Computed values

hydroxylated (101) face of α-cristobalite SiO₂ with 4.9 OH nm⁻² present as single silanols, band of the rock of CH3 bonded to C (mixed with the rock of CH3 bonded to N; the highest in wavenumber of 3 such; 4 modes per cell) at the reacting site after the step O-H* + Hf(NEtMe)4 → O-Hf(NEtMe)3* + HNEtMe, 1.6 nm² per periodic cell by rev-vdW-DF2 (remark: such values missed their lab check in r2SCAN+rVV10; the product may have lower forms) => intensity-weighted mean harmonic frequency 1050 1/cm
zinc-blende GaAs in F-43m, C on As's site next to Si on Ga's site, charge 0, C3v symmetry, local vibrational mode: the 4th highest of 4 by r2SCAN => harmonic frequency 335 1/cm, harmonic vibrational frequency with silicon-30 substituted for the defect's silicon-28 atom 328 1/cm, harmonic LVM frequency (defect carbon as ¹³C instead of ¹²C) 334 1/cm
ZnSe, H interstitial defect adjacent to a Li atom occupying a Zn lattice site (Hᵢ–Li_Zn), charge 0, C3v symmetry, local vibrational mode: the highest of 3, mainly a stretch of Se-H by HSE06 at r2SCAN's lattice (remark: the cell may be too small) => ω_harm (64-site cell, 1 k-point) 2417 1/cm
bare Ir(111) surface, band of the antisymmetric N-C stretch of CH3 bonded to N (mixed with the rock of CH3 bonded to N; the lower in wavenumber of 2 such; one mode per cell) at the reacting site before the step NMe2* + H* → HNMe2 (earlier: HNMe2 dissociates at a bond to H), 1.0 nm² per periodic cell by PBEsol (remark: such values missed their lab check in r2SCAN+rVV10) => harmonic vibrational frequency 987 1/cm